DFT results

According to PBEsol on r2SCAN+rVV10 geometries, Al in place of Zr paired with a vacancy of O at the 180° domain wall on (010) in polar orthorhombic (Pca21) ZrO2 (with the tetragonal pattern kept and the polar layers in register, charge +1, defect at (0, 0, 0) and (-0.25, -0.25, 0.25) of the non-polar parent's cell, 3-fold O site, one defect per 54 Å² of wall) (remark: not checked against measurements; the wall slides freely from some places; uncorrected for its images' field, which can attract the wall) has a defect-to-DW binding energy (positive means attraction) of 0.960 eV.
According to LDA on r2SCAN+rVV10 geometries, Lu-for-Al substitution at the (112̄0) 180° domain wall of wurtzite-structure AlN (wall: armchair IDB, defect charge: 0, wall area per defect: 107 Å²) (remark: not checked against measurements) has a defect-to-DW binding energy (positive means attraction) of 0.021 eV and an absolute energy difference between the two domains of 0.000 eV.
According to r2SCAN on r2SCAN+rVV10 geometries, Zr in place of Hf at the 180° domain wall on (010) in polar orthorhombic (Pca21) HfO2 (with the tetragonal pattern reversed and the polar layers in register, which is locally Pbca, at +1% biaxial strain across the polar axis, charge 0, defect at (0, 0, 0) of the non-polar parent's cell, one defect per 53 Å² of wall) (remark: not checked against measurements) has a defect-to-DW binding energy (positive means attraction) of 0.002 eV and an absolute energy difference between the two domains of 0.000 eV.
At the PBEsol on r2SCAN+rVV10 geometries level, Fe in place of Ti paired with a vacancy of O at the head-to-tail 90° domain wall on (101) in tetragonal PbTiO3 (charge +1, defect at (0.5, 0.5, 0.5) and (0.5, 0.5, 1) of the non-polar parent's cell, one defect per 89 Å² of wall) (remark: not checked against measurements; the periodic cell distorts the wall's potential step; uncorrected for its images' field, which can attract the wall) shows a defect-to-DW binding energy (positive means attraction) of 0.108 eV and an absolute energy difference between the two domains of 0.426 eV.
According to r2SCAN+rVV10, the B_Ga–Sc_Ga complex at a (101̄0)-oriented 180° domain wall in wurtzite-phase GaN (zigzag 180° wall of IDB* type, supercell charge 0, defect coordinates (0.333, 0.667, 0), (-0.333, 0.333, -0.5) in the cell of the non-polar parent, A = 99 Å² per defect) (remark: not checked against measurements) has a defect-to-DW binding energy (positive means attraction) of 0.204 eV and an absolute energy difference between the two domains of 0.080 eV.
At the HSE06 on r2SCAN+rVV10 geometries level, substitutional Hf_Zr defect at the (110) 180° domain wall of Pca2_1 Hf₀.₅Zr₀.₅O₂ (with the tetragonal pattern reversed and the polar layers in register, cations ordered in planes that alternate along c, charge 0, defect at (0, 0.5, 0.5) of the non-polar parent's cell, one defect per 74 Å² of wall) (remark: not checked against measurements) shows a defect-to-DW binding energy (positive means attraction) of 0.006 eV and an absolute energy difference between the two domains of 0.002 eV.
According to r2SCAN+rVV10, substitutional La_Zr defect at the (100) 180° domain wall of Pca2_1 ZrO₂ (tetragonal order parameter of equal sign on both sides, polar layers in registry, charge q = -1, defect at (0, 0, 0) referred to the nonpolar parent cell, 51 Å² of wall per defect) (remark: not checked against measurements; the wall slides freely from some places; the fixed cell favours places midway through a step; uncorrected for its images' field, which can attract the wall) has a defect-to-DW binding energy (positive means attraction) of 0.154 eV.
According to HSE06 on r2SCAN+rVV10 geometries, Sc in place of Al paired with a vacancy of N at the 180° domain wall on (10-10) in wurtzite AlN (the zigzag inversion boundary IDB*, charge +1, defect at (0.333, 0.667, 0) and (-0.333, 0.333, 0) of the non-polar parent's cell, one defect per 185 Å² of wall) (remark: not checked against measurements; uncorrected for its images' field, which can attract the wall) has a defect-to-DW binding energy (positive means attraction) of 0.347 eV and an absolute energy difference between the two domains of 0.000 eV.
At the r2SCAN+rVV10 level, substitutional Y_Hf defect at the (110) 180° domain wall of Pca2_1 HfO₂ (with the tetragonal pattern reversed and the polar layers in register, charge -1, defect at (0, 0, 0) of the non-polar parent's cell, one defect per 73 Å² of wall) (remark: not checked against measurements; uncorrected for its images' field, which can attract the wall) shows a defect-to-DW binding energy (positive means attraction) of 0.049 eV and an absolute energy difference between the two domains of 0.001 eV.
At the HSE06 on r2SCAN+rVV10 geometries level, a proton bound to O at the 180° domain wall on (100) in tetragonal PbTiO3 (epitaxially strained to SrTiO₃ (a and b fixed), charge state q = +1, defect at fractional coordinates (0.5, 0.5, 0) of the non-polar parent cell, one defect per 65 Å² of wall) (remark: not checked against measurements; uncorrected for its images' field, which can attract the wall) shows a defect-to-DW binding energy (positive means attraction) of 0.191 eV and an absolute energy difference between the two domains of 0.002 eV.
According to r2SCAN+rVV10, Ba-for-Al substitution at the (101̄0) 180° domain wall of wurtzite-structure AlN (zigzag inversion domain wall IDB*, defect charge -1, one defect in every 93 Å² of wall plane) (remark: not checked against measurements; a deeper place may be missing; uncorrected for its images' field, which can attract the wall) has a defect-to-DW binding energy (positive means attraction) of 0.117 eV.
At the r2SCAN on r2SCAN+rVV10 geometries level, Al on the Hf sublattice paired with a missing O atom at the 180° ferroelectric domain wall on (110) in polar orthorhombic (Pca2₁) HfO₂ (with the tetragonal pattern reversed and the polar layers in register, charge +1, defect at (0, 0, 0) and (0.25, -0.25, 0.25) of the non-polar parent's cell, 3-fold O site, one defect per 73 Å² of wall) (remark: not checked against measurements; uncorrected for its images' field, which can attract the wall) shows a defect-to-DW binding energy (positive means attraction) of 0.817 eV and an absolute energy difference between the two domains of 0.001 eV.
At the PBEsol on r2SCAN+rVV10 geometries level, substitutional N_O defect at the (010) 180° domain wall of Pca2_1 HfO₂ (reversal of the tetragonal pattern with no offset of the polar layers, giving a local Pbca motif, -1 charge state, defect at (0.25, 0.75, 0.25) referred to the nonpolar parent lattice, oxygen site with 3-fold coordination, wall coverage of one defect per 53 Å²) (remark: not checked against measurements; uncorrected for its images' field, which can attract the wall) shows a defect-to-DW binding energy (positive means attraction) of 0.049 eV and an absolute energy difference between the two domains of 0.000 eV.
At the r2SCAN on r2SCAN+rVV10 geometries level, a vacancy of O at the head-to-tail 90° domain wall on (101) in tetragonal PbTiO3 (defect at (0, 0.5, 0.5) in the nonpolar prototype cell, charge +2, areal density on the wall of 1 per 89 Å²) (remark: not checked against measurements; the periodic cell distorts the wall's potential step; uncorrected for its images' field, which can attract the wall) shows a defect-to-DW binding energy (positive means attraction) of 0.067 eV and an absolute energy difference between the two domains of 0.264 eV.
According to HSE06 on r2SCAN+rVV10 geometries, zinc substituted for lithium at the 180° domain wall on the (112̄0) plane of LiNbO₃ (space group R3c) (Y wall, defect charge +1 e, site (0.25, 0.25, 0.25) of the paraelectric rhombohedral parent cell, A_wall = 82 Å² per defect) (remark: not checked against measurements; uncorrected for its images' field, which can attract the wall) has a defect-to-DW binding energy (positive means attraction) of 0.009 eV and an absolute energy difference between the two domains of 0.001 eV.
According to r2SCAN+rVV10, Mg in place of Ga paired with O in place of N at the 180° domain wall on (10-10) in wurtzite GaN (the zigzag inversion boundary IDB*, charge 0, defect at (0.333, 0.667, 0) and (-0.333, 0.333, 0) of the non-polar parent's cell, one defect per 99 Å² of wall) (remark: not checked against measurements) has a defect-to-DW binding energy (positive means attraction) of 0.302 eV and an absolute energy difference between the two domains of 0.000 eV.
According to r2SCAN+rVV10, Al on the Hf sublattice paired with a missing O atom at the 180° ferroelectric domain wall on (110) in polar orthorhombic (Pca2₁) Hf₀.₅Zr₀.₅O₂ (reversal of the tetragonal pattern without a polar-layer shift, cations ordered on alternate planes normal to c, one defect of charge +1 per 74 Å² of wall, at (0, 0, 0) and (0.25, -0.25, 0.25) of the nonpolar prototype cell, O site in 3-fold coordination) (remark: not checked against measurements; uncorrected for its images' field, which can attract the wall) has a defect-to-DW binding energy (positive means attraction) of 0.626 eV and an absolute energy difference between the two domains of 0.000 eV.
According to PBEsol on r2SCAN+rVV10 geometries, Ti in place of Zr at the 180° domain wall on (010) in polar orthorhombic (Pca21) ZrO2 (with the tetragonal pattern reversed and the polar layers in register, which is locally Pbca, charge 0, defect at (0, 0, 0) of the non-polar parent's cell, one defect per 54 Å² of wall) (remark: not checked against measurements) has a defect-to-DW binding energy (positive means attraction) of -0.002 eV and an absolute energy difference between the two domains of 0.000 eV.
At the PBEsol on r2SCAN+rVV10 geometries level, a vacant O site at the (213̄0)-oriented 180° domain wall in w-ZnO (IDB* model, kink interval 2½ cells, step mechanism: kink motion, charge: +2, wall area per defect: 89 Å²) (remark: not checked against measurements; uncorrected for its images' field, which can attract the wall) shows a defect-to-DW binding energy (positive means attraction) of 0.234 eV and an absolute energy difference between the two domains of 0.000 eV.
According to r2SCAN+rVV10, substitutional Ti_Hf defect at the (100) 180° domain wall of Pca2_1 HfO₂ (tetragonal order parameter of equal sign on both sides, polar layers in registry, charge q = 0, defect at (0, 0, 0) referred to the nonpolar parent cell, 51 Å² of wall per defect) (remark: not checked against measurements; the fixed cell favours places midway through a step) has a defect-to-DW binding energy (positive means attraction) of 0.123 eV.
According to r2SCAN+rVV10, Si in place of Hf at the 180° domain wall on (010) in polar orthorhombic (Pca21) HfO2 (with the tetragonal pattern kept and the polar layers in register, charge 0, defect at (0, 0, 0) of the non-polar parent's cell, one defect per 53 Å² of wall) (remark: not checked against measurements; the wall slides freely from some places; the wall is held partway through a step, so it depends on the defects' spacing) has a defect-to-DW binding energy (positive means attraction) of 0.941 eV.
According to r2SCAN+rVV10, Y in place of Al at the 180° domain wall on (10-10) in wurtzite AlN (the zigzag inversion boundary IDB*, at -2% biaxial strain across the polar axis, charge 0, one defect per 92 Å² of wall) (remark: not checked against measurements) has a defect-to-DW binding energy (positive means attraction) of 0.049 eV and an absolute energy difference between the two domains of 0.000 eV.
At the PBEsol on r2SCAN+rVV10 geometries level, Mg-for-Ga substitution at the (101̄0) 180° domain wall of wurtzite-structure GaN (zigzag inversion domain wall IDB*, defect charge -1, one defect in every 197 Å² of wall plane) (remark: not checked against measurements; uncorrected for its images' field, which can attract the wall) shows a defect-to-DW binding energy (positive means attraction) of 0.090 eV and an absolute energy difference between the two domains of 0.001 eV.
According to r2SCAN on r2SCAN+rVV10 geometries, substitutional F_O at the 180° domain boundary on (100) in tetragonal PbTiO₃ (epitaxially strained to SrTiO₃ (a and b fixed), charge state q = +1, defect at fractional coordinates (0.5, 0, 0.5) of the non-polar parent cell, one defect per 65 Å² of wall) (remark: not checked against measurements; uncorrected for its images' field, which can attract the wall) has a defect-to-DW binding energy (positive means attraction) of 0.092 eV and an absolute energy difference between the two domains of 0.000 eV.
According to r2SCAN on r2SCAN+rVV10 geometries, Cr-for-Al substitution at the (112̄0) 180° domain wall of wurtzite-structure AlN (wall: armchair IDB, defect charge: 0, wall area per defect: 107 Å²) (remark: not checked against measurements) has a defect-to-DW binding energy (positive means attraction) of 0.205 eV and an absolute energy difference between the two domains of 0.002 eV.
According to LDA on r2SCAN+rVV10 geometries, Si-for-Al substitution at the (213̄0) 180° domain wall of wurtzite-structure AlN (defect of charge +1, one per 81 Å² of domain wall, -2% biaxial strain at right angles to the polar axis, IDB* advancing by moving its pre-existing kinks (one every 2½ cells)) (remark: not checked against measurements; uncorrected for its images' field, which can attract the wall) has a defect-to-DW binding energy (positive means attraction) of 0.103 eV and an absolute energy difference between the two domains of 0.000 eV.
At the r2SCAN+rVV10 level, Ga-for-Al substitution at the (112̄0) 180° domain wall of wurtzite-structure AlN (wall: armchair IDB, defect charge: 0, wall area per defect: 107 Å²) (remark: not checked against measurements) shows a defect-to-DW binding energy (positive means attraction) of 0.002 eV and an absolute energy difference between the two domains of 0.000 eV.
At the r2SCAN+rVV10 level, Y in place of Zr paired with a vacancy of O at the 180° domain wall on (100) in polar orthorhombic (Pca21) ZrO2 (with the tetragonal pattern reversed and the polar layers in register, charge +1, defect at (0, 0, 0) and (0.25, -0.25, -0.25) of the non-polar parent's cell, 3-fold O site, one defect per 51 Å² of wall) (remark: not checked against measurements; the wall slides freely from some places; the wall is held partway through a step, so it depends on the defects' spacing; uncorrected for its images' field, which can attract the wall) shows a defect-to-DW binding energy (positive means attraction) of 0.858 eV.
According to r2SCAN on r2SCAN+rVV10 geometries, an O vacancy at the 180° domain wall on (100) in tetragonal BaTiO₃ (epitaxially strained to SrTiO₃ (a and b fixed), charge state q = +2, defect at fractional coordinates (0, 0.5, 0.5) of the non-polar parent cell, one defect per 65 Å² of wall) (remark: not checked against measurements; uncorrected for its images' field, which can attract the wall) has a defect-to-DW binding energy (positive means attraction) of 0.041 eV and an absolute energy difference between the two domains of 0.000 eV.
According to r2SCAN on r2SCAN+rVV10 geometries, the Mg_Ga–Hf_Ga complex at a (101̄0)-oriented 180° domain wall in wurtzite-phase GaN (zigzag 180° wall of IDB* type, supercell charge 0, defect coordinates (0.333, 0.667, 0), (-0.667, -0.333, 0) in the cell of the non-polar parent, A = 99 Å² per defect) (remark: not checked against measurements) has a defect-to-DW binding energy (positive means attraction) of 0.153 eV and an absolute energy difference between the two domains of 0.000 eV.
According to r2SCAN on r2SCAN+rVV10 geometries, a vacancy of O at the 180° domain wall on (010) in polar orthorhombic (Pca21) HfO2 (with the tetragonal pattern reversed and the polar layers in register, which is locally Pbca, charge 0, defect at (0.25, 0.75, 0.25) of the non-polar parent's cell, 3-fold O site, one defect per 53 Å² of wall) (remark: not checked against measurements) has a defect-to-DW binding energy (positive means attraction) of 0.013 eV and an absolute energy difference between the two domains of 0.000 eV.
At the PBEsol on r2SCAN+rVV10 geometries level, F in place of O at the 180° domain wall on (11-20) in R3c LiNbO3 (the Y wall, charge +1, defect at (0.625, 0.875, 0.25) of the non-polar parent's rhombohedral cell, one defect per 82 Å² of wall) (remark: not checked against measurements; uncorrected for its images' field, which can attract the wall) shows a defect-to-DW binding energy (positive means attraction) of 0.177 eV and an absolute energy difference between the two domains of 0.014 eV.